Calculated properties

Q: What does PBEsol give for Pd3Se2 (space group R3)?
A: The average DOS within approximately ±0.4 eV of the Fermi level is 0.372 states/eV per atom.

Q: What does PBEsol give for a neutral Ir interstitial in Na2IrF6 (space group P-31m) (27-atom cell, from the pure elements)?
A: The energy of formation is 3.71 eV.